First-principles data

Within hybrid DFT (HSE06), monoclinic IrLi2TeSe5 (space group P21/c) is found to have a formation energy per atom of -0.60 eV/atom.